| compound | space group | system | method | result |
|---|---|---|---|---|
| Ca₂VO₄ | Cmce | - | PBEsol | frontier d-band width W 2.07 eV; maximum hopping amplitude t_max of the frontier d bands 0.316 eV; dimensionality of the strong-hopping network 2; frontier d-level spread 0.19 eV |
| CsTiF₄ | P4/mmm | - | PBEsol | density ρ 4.12 g/cm3; D(EF) 0.65 per eV per atom |
| ZrV₂H₅ | I4₁/amd | - | r2SCAN | largest local moment 0.11 μ_B; μ_0M_s 0.07 T; absolute spin polarisation at the Fermi level 12 %; min(E_non-FM) − EFM 1 meV per magnetic atom |
| PaCo₂Si₂ | I4/mmm | - | r2SCAN | magnetic moment 0.1 Bohr magnetons per atom |
| Cs₂KCl₃ | Cmcm | - | HSE06 | calculated smallest direct band-gap energy Eg,dir 6.08 eV |
| Li3CuS2 | Ibam | - | r2SCAN | density ρ 2.79 g/cm3; energy relative to competing phases 26 meV/atom; atomization energy per atom 3.58 eV per atom |
| W₅Ge₃ | I4/mcm | - | PBE | heat of formation 0.2 eV per atom |
| WSb2O6 | P21/c | - | r²SCAN+D4 | heat of formation -1.9 eV per atom |
| NaVCl₃ | Pnma | transition: Néel | r²SCAN+rVV10 fit to orders | Néel temperature in the mean-field approximation from a fit to the energies of magnetic configurations 16 K; Weiss temperature θ from a fit to spin-configuration energies 2 K; spin-wave bandwidth (total-energy mapping method) 4 meV; magnon velocity vm by energy-mapping analysis 0.9 km s⁻¹ |
| K₂HgSe₂ | Ibam | - | r2SCAN | volume per atom 33 Å³ per atom |
| EuGe2-type SrGe₂ | - | - | r2SCAN | heat of formation -0.6 eV per atom |
| La₂GeI₂ | Pmc2₁ | - | HSE06 | calculated bandgap energy 0.0 eV |
| Li₂SiTeO₆ | R3 | - | HSE06 | calculated bandgap energy 5.6 eV |
| LiAlF₄ | Cmcm | - | DD-r²SCANH | calculated bandgap energy 14.0 eV |
| RbCuF₄ | I4/mcm | - | r2SCAN | heat of formation -2.1 eV per atom |
| RbTlAu₂I₄ | I422 | - | HSE06 | calculated smallest direct band-gap energy Eg,dir 3.57 eV |
| Cs3Lu2Br9 | P-3m1 | - | PBE | volume per atom 39 Å³ per atom |
| Sr3AsCl3 | Pm-3m | temperature: 300, doping: 20 | r2SCAN | Fermi surface complexity factor at room temperature for an electron concentration of 10²⁰ cm⁻³ 3.8; best-to-worst-axis S²σ ratio at room temperature, at the electron concentration that maximises the best-axis S²σ 1.0; p-type Nv*K* at room temperature and a carrier density of 10²⁰ cm⁻³ 1.7; p-type PF_best/PF_worst at room temperature and the optimal doping for the best axis 1.0 |
| MnPuF₆ | Fm3̄m | - | r²SCAN+U | volume per atom 19 Å³ per atom |
| K₂Hg₅Cl₁₂ | F4̄3m | - | r²SCAN+rVV10 | heat of formation -1.0 eV per atom |
| NaPbTiRuO₆ | F4̄3m | - | r²SCAN+rVV10 | magnetic moment 0.0 Bohr magnetons per atom |
| GdRhH3 | Pm-3m | - | r2SCAN | bulk modulus 136 GPa |
| LaY₂Ge₆ | Immm | - | r2SCAN | heat of formation -0.7 eV per atom |
| CsNiCl₃ | Pm3̄m | - | PBE | heat of formation -1.2 eV per atom |
| Lu₂CdTiO₆ | R3 | - | r2SCAN | magnetic moment 0.0 Bohr magnetons per atom |
| SrLaMo₂O₆ | Imm2 | - | r2SCAN | magnetic moment 0.0 Bohr magnetons per atom |
| BiMnRuO₆ | P3̄1c | - | r2SCAN | density ρ 6.99 g/cm3; energy relative to competing phases -31 meV/atom; atomization energy per atom 4.70 eV per atom |
| KMnCrSe₂ | I4̄m2 | - | HSE06 | calculated smallest direct band-gap energy Eg,dir 0.99 eV; density ρ 4.08 g/cm3 |
| BaThBr₆ | R3̄ | - | r²SCAN+rVV10 | heat of formation -2.1 eV per atom |
| PdPt₂Cl₆ | C2/m | - | HSE06 | calculated bandgap energy 1.9 eV |
| LiCaAu | Pnma | - | r2SCAN | heat of formation -0.6 eV per atom |
| TiV2Si6 | C222 | - | r2SCAN | volume per atom 13 Å³ per atom |